First-principles data

[DFT (PBEsol)] orthorhombic NbAgCs2S4 (010) (Fddd), thickness t = 7.0 Å: ionisation energy = 4.64 eV
[HISS] monoclinic Mo5W11 (Pm), neutral missing tungsten atom (site 1 of 8), 32-atom simulation cell: mean density of states in a window of roughly ±0.4 eV centred on EF = 0.339 states/eV per atom
[r2SCAN0] orthorhombic Sn3Si4Ge7 (Imm2): calculated widest band gap in the vicinity of the Fermi level = 1.251 eV, calculated gap between the highest occupied and lowest unoccupied levels = 1.251 eV
[rVV10] monoclinic BiSe2 (C2/m), free-standing 2D crystal, layer count 2: E_vac − E_CBM = 4.21 eV
[r2SCAN meta-GGA] tetragonal AgAuZr2 (110) (P4/mmm), thickness t = 4.3 Å: WF = 3.64 eV
[SG4] monoclinic AuAgK4P2 (C2/m), neutral gold self-interstitial, 32-atom supercell, referenced to the pure elements (remark: doubtful): E_form = 1.47 eV
[HISS] TaInBaO5, slab cut parallel to the (110) plane, roughly 11 angstroms thick, using the ordered phase's crystallographic axes, outermost barium atoms replaced by radium: E_vac − E_CBM = 1.82 eV
[DFT (PBEsol)] monoclinic In2ZnAg4 (100) (C2/m), thickness t = 5.8 Å: WF = 4.22 eV
[r2SCAN meta-GGA] tetragonal Ir8W (I4/mmm): unit cell dimension a = 8.190 Å, c-axis length = 3.850 Å, density ρ = 22.14 g/cm³, mean nearest-neighbour (NN) spacing = 2.690 Å, smallest interatomic separation = 2.661 Å
[DFT (PBEsol)] orthorhombic NiTi3 (Imm2), platinum incorporated on the nickel sublattice, 1 out of 9: mean density of states in a window of roughly ±0.4 eV centred on EF = 1.196 states/eV per atom
[HSE06 hybrid DFT] monoclinic Al5GaMn4 (C2/m) (remark: doubtful: it includes the strain energy of another functional's geometry): formation enthalpy = -0.05 eV/atom
[rev-vdW-DF2] Hf2Pd3In (P-3m1), Cd substituting for In, 1 in 6 (remark: doubtful: it includes the strain energy of another functional's geometry): substitution energy = 0.28 eV
[r2SCAN meta-GGA] Zr3Si3N8 (R3), O substituting for N (next to 3 Zr), 1 in 16: unit cell dimension a = 9.235 Å, c-axis length = 6.707 Å, doped-site bond distance d_avg, averaged over the 3 nearest neighbours = 2.000 Å, change in average atomic volume = -0.309 %
[r2SCAN meta-GGA] tetragonal Sc3Ba4O10 (I4/mmm), lanthanum incorporated on the barium sublattice (12-fold site), 1 out of 8: unit cell dimension a = 4.157 Å, c-axis length = 29.81 Å, doped-site bond distance d_avg, averaged over the 12 nearest neighbours = 2.862 Å, change in average atomic volume = -1.473 %
[DFT (PBEsol)] monoclinic NbHfC (Cm): atomic volume = 14.7 Å³/atom
[HSE06 hybrid DFT] 2H-NbSe2, titanium incorporated on the niobium sublattice, 1 out of 8: total spin moment per cell = 5 Bohr magnetons, largest local spin magnetic moment μ_spin = 0.702 Bohr magnetons, electron spin polarization in an energy window around EF = -43.82 %
[DFT (PBEsol)] rhombohedral Al2In3N4As (R3m): atomic volume = 15.6 Å³/atom
[EAM (force field)] tetragonal NiCuTi4 (P4/mmm) (remark: doubtful: it relaxed to a cell whose proportions differ from the given one's by over 8%): atomic volume = 15.5 Å³/atom
[r2SCAN meta-GGA] tetragonal Al4CuPd3La2 (P-4m2), neutral copper-on-palladium antisite (5-fold site), 30-atom supercell, referenced to the pure elements: E_form = 1.22 eV
[DFT (PBEsol)] DyNi2Si2 (I4/mmm), (100) surface, 5.9 Å film: WF = 4.14 eV
[DFT (PBEsol)] trigonal AlGa3N2As2 (P3m1), silicon incorporated on the arsenic sublattice (next to 1 Al and 3 Ga), 1 out of 8: substitution energy = 0.79 eV
[r2SCAN meta-GGA] Fe2Co2Pd, (101) film, about 11 Å thick (on the ordered crystal's own axes), with Ir for the outermost Co: magnetic moment = 1.86 Bohr magnetons per atom
[r2SCAN+SOC] tetragonal Pd2CaGeSi (I4mm), gallium incorporated on the silicon sublattice, 1 out of 5 (remark: doubtful: it includes the strain energy of another functional's geometry): substitution energy = 0.12 eV
[DFT (PBEsol)] Fe8N, slab cut parallel to the (101) plane, ca. 8 Å thick: mean density of states in a window of roughly ±0.2 eV centred on EF = 0.915 states/eV per atom, electron spin polarization in an energy window around EF = -23.86 %, largest local spin magnetic moment μ_spin = 2.865 Bohr magnetons
[HSE06 hybrid DFT] trigonal Al2Sc3YN6 (P-3m1): calculated widest band gap in the vicinity of the Fermi level = 1.344 eV, calculated gap between the highest occupied and lowest unoccupied levels = 1.344 eV
[AM05] Sr2Pt3InGe4 (P-4m2), neutral Sr vacancy, 30-atom cell: mean density of states in a window of roughly ±0.4 eV centred on EF = 0.447 states/eV per atom
[r2SCAN meta-GGA] tetragonal V5Si3 (101) (I4/mcm), thickness t = 10.4 Å: mean density of states in a window of roughly ±0.2 eV centred on EF = 0.661 states/eV per atom
[r2SCAN+rVV10] MgHgTe2 (Pmn21), Cd substituting for Hg, 1 in 8: substitution energy = -0.74 eV
[LAK] CdSn2O2Br2, sheet: ionisation energy = 6.06 eV
[HSE06 hybrid DFT] tetragonal Pt6CrY (P4/mmm), neutral missing platinum atom (next to 4 Cr and 8 Pt), 32-atom supercell, referenced to the pure elements (remark: doubtful: it includes the strain energy of another functional's geometry): E_form = 1.43 eV
[HSE06 hybrid DFT] rhombohedral C (R-3m), substitutional silicon (site 1 of 2), 1 out of 64 (remark: doubtful): calculated gap between the highest occupied and lowest unoccupied levels = 0.124 eV
[PET-OMat-S (machine-learned potential)] tetragonal ZnHgC4N4Se4 (I-4), boron incorporated on the carbon sublattice, 1 out of 8 (remark: doubtful: it relaxed to a cell whose proportions differ from the given one's by over 8%): substitution energy = 0.66 eV